First-principles data

r2SCAN-D4//ωB97X-D3(BJ) gives the gas-phase dissociative electron attachment e⁻ + HfCp(NMe2) → Hf(NMe2) + Cp⁻ (remark: not checked against measurements) a thermodynamic threshold (T = 0 K) of 2.48 eV.

PBE0-D3(BJ)//ωB97X-D3(BJ) gives the gas-phase dissociative ionization e⁻ + SiMe3(CF3) → SiMe2(CF3) + CH3⁺ + 2 e⁻ (remark: not checked against measurements) a thermodynamic threshold (T = 0 K) of 13.85 eV.

PBE0-D3(BJ)//ωB97X-D3(BJ) predicts that the gas-phase dissociative electron attachment e⁻ + InMe2(NMe2) → InMe(NMe2) + CH3⁻ (remark: not checked against measurements) has a thermodynamic threshold (T = 0 K) of 2.71 eV.

r2SCAN-D4//ωB97X-D3(BJ) gives the gas-phase dissociative ionization e⁻ + SiCl2(NMe2)2 → SiCl(NMe2)2 + Cl⁺ + 2 e⁻ (remark: not checked against measurements) a thermodynamic threshold (T = 0 K) of 17.80 eV.

PBE0-D3(BJ)//ωB97X-D3(BJ) gives dissociative electron ionisation of an isolated InCl(NH2)2 molecule giving neutral In(NH2)2, Cl⁺ and 2 outgoing electrons (remark: not checked against measurements) a thermodynamic threshold (T = 0 K) of 16.95 eV.

r2SCAN-D4//ωB97X-D3(BJ) predicts that dissociative electron capture by gaseous H2O to give OH + H⁻ (remark: not checked against measurements) has a thermodynamic threshold (T = 0 K) of 4.19 eV.

PBE0-D3(BJ)//ωB97X-D3(BJ) gives free-electron attachment to vapor-phase AlCl3(CO) releasing one chlorine atom and leaving AlCl2(CO)⁻ as a loosely bound adduct of its fragments (remark: not checked against measurements) a thermodynamic threshold (T = 0 K) of 3.03 eV.

B2GP-PLYP-D3(BJ)//ωB97X-D3(BJ) gives the gas-phase dissociative ionization e⁻ + GeF2Cl → GeFCl⁺ + F + 2 e⁻ (remark: not checked against measurements) a thermodynamic threshold (T = 0 K) of 13.72 eV.

CCSD(T)//ωB97X-D3(BJ) predicts that the gas-phase dissociative ionization e⁻ + InMe2(O2CH) → InMe(O2CH) + CH3⁺ + 2 e⁻ (remark: not checked against measurements) has a thermodynamic threshold (T = 0 K) of 12.61 eV.

B2GP-PLYP-D3(BJ)//ωB97X-D3(BJ) gives the gas-phase dissociative electron attachment e⁻ + Zr(OtBu)2 → Zr(OtBu)⁻ + OtBu (remark: not checked against measurements; spin-contaminated) a thermodynamic threshold (T = 0 K) of 4.93 eV.

CCSD(T)//ωB97X-D3(BJ) gives the gas-phase ion-pair formation e⁻ + CrOBr2 → CrOBr⁺ + Br⁻ + e⁻ (remark: not checked against measurements; some of this molecule's thresholds have a large triples correction; spin-contaminated; a ground state's spin is unsure) a thermodynamic threshold (T = 0 K) of 8.90 eV.

B2GP-PLYP-D3(BJ)//ωB97X-D3(BJ) gives the gas-phase dissociative ionization e⁻ + Mo(NtBu)Me → Mo(NtBu) + CH3⁺ + 2 e⁻ (remark: not checked against measurements; a ground state's spin is unsure; spin-contaminated) a thermodynamic threshold (T = 0 K) of 12.60 eV.

B2GP-PLYP-D3(BJ)//ωB97X-D3(BJ) gives the gas-phase dissociative electron attachment e⁻ + CF3SF5 → SF5CF2⁻ (as loosely held pieces) + F (parent molecule: trifluoromethylsulfur pentafluoride) (remark: not checked against measurements) a thermodynamic threshold (T = 0 K) of 2.14 eV.

ωB97M-V//ωB97X-D3(BJ) gives the gas-phase dissociative electron attachment e⁻ + C5F12 → n-C3F7⁻ + C2F5 (parent molecule: perfluoropentane) (remark: not checked against measurements) a thermodynamic threshold (T = 0 K) of 1.67 eV.

r2SCAN-D4//ωB97X-D3(BJ) gives the F⁻ + AlFCl⁺ ion-pair channel of gas-phase AlF2Cl under electron impact (remark: not checked against measurements) a thermodynamic threshold (T = 0 K) of 11.53 eV.

PBE0-D3(BJ)//ωB97X-D3(BJ) predicts that the gas-phase dissociative ionization e⁻ + Si(nPr)(OMe)3 → Si(nPr)(OMe)2⁺ + OCH3 + 2 e⁻ (remark: not checked against measurements) has a thermodynamic threshold (T = 0 K) of 10.75 eV.